Calculated properties

La<sub>3</sub>IrSn in Pnma, (100) facet by r2SCAN → surface energy per unit area 0.76 J/m²